Calculated properties

* BeVF4 [Cmcm]: r2SCAN+U atomic volume 11.4 A^3/atom